First-principles data

antipolar orthorhombic (Pbca) ZrO2 with Gd on 6.25% of the cation sites and compensating vacancies on 1.56% of the O sites, clamped to the polar phase's (111) plane at -2% biaxial strain, in its own lowest orientation, one quasi-random Zr30Gd2O63 cell; r2SCAN+rVV10; effective coordination number of Gd: 6.4; average length of bonds to Gd: 2.274 Å; effective coordination number of Zr: 6.7; average length of bonds to Zr: 2.134 Å; effective coordination number of O: 3.4; average length of bonds to O: 2.137 Å
Gd,Si-codoped t-HfO₂ (P42/nmc) with 6.25% Gd and 3.12% Si on the cation sublattice and 1.56% of O sites vacant for charge compensation, stress-free, Hf₂₉Gd₂SiO₆₃ SQS supercell, one configuration; r2SCAN+rVV10 (remark: the tetragonal cell is distorted, and is tetragonal only on average); effective coordination number of Gd: 7.5; average length of bonds to Gd: 2.339 Å; effective coordination number of Hf: 6.6; average length of bonds to Hf: 2.130 Å; effective coordination number of Si: 4.0; average length of bonds to Si: 1.645 Å
Hf₀.₅Zr₀.₅O₂ (polar orthorhombic Pca2₁) doped with Gd on 6.25% of the cation sublattice and charge-balanced by vacancies on 1.56% of O sites, 0% biaxial strain relative to the polar phase's (111) plane, lowest-energy orientation for this phase, one Hf₁₅Zr₁₅Gd₂O₆₃ SQS cell; r2SCAN+rVV10; effective coordination number of Gd: 6.4; average length of bonds to Gd: 2.294 Å; effective coordination number of Hf: 6.7; average length of bonds to Hf: 2.132 Å; effective coordination number of Zr: 6.6; average length of bonds to Zr: 2.142 Å
Pca2_1 HfO₂:(Gd,Ce) with 6.25% Gd and 3.12% Ce on the cation sublattice and 1.56% charge-compensating V_O on the O sublattice, stress-free, Hf₂₉Gd₂CeO₆₃ SQS supercell, one configuration; r2SCAN+rVV10; effective coordination number of Gd: 6.8; average length of bonds to Gd: 2.308 Å; effective coordination number of Hf: 6.7; average length of bonds to Hf: 2.130 Å; effective coordination number of Ce: 6.5; average length of bonds to Ce: 2.270 Å
HfO₂ (polar orthorhombic Pca2₁) doped with Gd on 6.25% of the cation sublattice and charge-balanced by vacancies on 1.56% of O sites, (111) film, -3% epitaxial strain, one Hf₃₀Gd₂O₆₃ SQS supercell; r2SCAN+rVV10; effective coordination number of Gd: 6.4; average length of bonds to Gd: 2.268 Å; effective coordination number of Hf: 6.6; average length of bonds to Hf: 2.107 Å; effective coordination number of O: 3.4; average length of bonds to O: 2.112 Å
Pca2_1 Hf₀.₅Zr₀.₅O₂:(Gd,Ge) with 12.5% Gd and 6.25% Ge on the cation sublattice and 3.12% charge-compensating V_O on the O sublattice, stress-free, Hf₁₃Zr₁₃Gd₄Ge₂O₆₂ SQS supercell, one configuration; r2SCAN+rVV10; effective coordination number of Gd: 6.8; average length of bonds to Gd: 2.322 Å; effective coordination number of Hf: 6.5; average length of bonds to Hf: 2.125 Å; effective coordination number of Zr: 6.3; average length of bonds to Zr: 2.131 Å
tetragonal (P42/nmc) ZrO2 with Gd on 12.5% of the cation sites and compensating vacancies on 3.12% of the O sites, clamped to the polar phase's (001) plane at -2% biaxial strain, in its own lowest orientation, one quasi-random Zr28Gd4O62 cell; r2SCAN+rVV10; effective coordination number of Gd: 7.8; average length of bonds to Gd: 2.352 Å; effective coordination number of Zr: 6.7; average length of bonds to Zr: 2.148 Å; effective coordination number of O: 3.5; average length of bonds to O: 2.167 Å
HfO₂ (polar orthorhombic Pca2₁) doped with Gd on 12.5% of the cation sublattice and charge-balanced by vacancies on 3.12% of O sites, (111) film, -2% epitaxial strain, one Hf₂₈Gd₄O₆₂ SQS supercell; r2SCAN+rVV10; effective coordination number of Gd: 6.9; average length of bonds to Gd: 2.309 Å; effective coordination number of Hf: 6.6; average length of bonds to Hf: 2.116 Å; effective coordination number of O: 3.4; average length of bonds to O: 2.130 Å
P21/c ZrO₂ co-doped with 3.12% Gd and 3.12% Sc on the cation sublattice, charge-compensated by vacancies on 1.56% of O sites, stress-free, Zr₃₀GdScO₆₃ SQS supercell, one configuration; r2SCAN+rVV10; effective coordination number of Gd: 6.7; average length of bonds to Gd: 2.283 Å; effective coordination number of Zr: 6.7; average length of bonds to Zr: 2.141 Å; effective coordination number of Sc: 5.9; average length of bonds to Sc: 2.114 Å